[HSE06 hybrid DFT] ZnMgSe₂ (P4̄m2), selenium-site germanium (GeSe), atomically ordered alloy: FWHM at 300 K of the luminescence from hole capture by a centre of charge -1 = 0.41 eV
[HSE06 hybrid DFT] Al₃InP₄ (P4̄3m), aluminum-site titanium (TiAl), atomically ordered alloy (remark: this method missed its lab check on levels): free-to-bound emission linewidth at 300 K (electron capture in charge state +1) = 0.28 eV
[HSE06 hybrid DFT] fluorite CeO₂, silver at an interstitial site (Agᵢ) (remark: a lower state may be missing; a charge may not be stable; this method missed its lab check on levels): free-to-bound emission linewidth at 300 K (electron capture in charge state +2) = 0.53 eV
[DD-RSH-CAM] wurtzite ZnO (P63mc), Ir on Zn's site: FWHM at 300 K of the luminescence from hole capture by a centre of charge +1 = 0.69 eV
[HSE06 hybrid DFT] cubic La₂O₃, copper at an interstitial site (Cuᵢ) (remark: a lower state may be missing; the carriers may be the host's own; this method missed its lab check on levels): free-to-bound emission linewidth at 300 K (electron capture in charge state +2) = 0.68 eV
[HSE06 hybrid DFT] zinc-blende GaSb (F-43m), Ir on Ga's site (remark: an unsure finite-size correction): FWHM at 300 K of the luminescence from hole capture by a centre of charge -1 = 0.20 eV
[HSE06 hybrid DFT] zinc-blende ZnSe, zinc-site lead (PbZn): free-to-bound emission linewidth at 300 K (electron capture in charge state +1) = 0.32 eV
[HSE06 hybrid DFT] luzonite Ga3AlAs4 (P-43m), Sb on Ga's site, an ordered alloy: free-to-bound emission linewidth at 300 K (electron capture in charge state +2) = 0.25 eV
[HSE06 hybrid DFT] Zn₇MgSe₈ (F4̄3m), magnesium-site niobium (NbMg), atomically ordered alloy: free-to-bound emission linewidth at 300 K (electron capture in charge state +2) = 0.31 eV
[HSE06 hybrid DFT] zinc-blende GaP, gallium-site lead (PbGa) (remark: this method missed its lab check on levels): FWHM at 300 K of the luminescence from hole capture by a centre of charge 0 = 0.28 eV
[HSE06 hybrid DFT] sphalerite (ZnS), zinc-site rhenium (ReZn): free-to-bound emission linewidth at 300 K (electron capture in charge state +2) = 0.31 eV
[DD-RSH-CAM] InAl3As4 (P-43m), Co on Al's site, an ordered alloy (remark: may be too deep; this method missed its lab check on levels): free-to-bound emission linewidth at 300 K (electron capture in charge state 0) = 0.20 eV
[DD-RSH-CAM] rutile MgF₂, magnesium-site barium (BaMg): free-to-bound emission linewidth at 300 K (electron capture in charge state +1) = 1.22 eV
[DD-RSH-CAM] Zn₃MgSe₄ (P4̄3m), zinc-site zirconium (ZrZn), atomically ordered alloy: FWHM at 300 K of the luminescence from hole capture by a centre of charge +1 = 0.36 eV
[HSE06 hybrid DFT] HfSiO₄ (I4₁/amd), hafnium-site nickel (NiHf) (remark: this method missed its lab check on levels): free-to-bound emission linewidth at 300 K (electron capture in charge state -1) = 0.71 eV
[HSE06 hybrid DFT] wurtzite BeO (P63mc), Se on O's site: free-to-bound emission linewidth at 300 K (electron capture in charge state +1) = 0.89 eV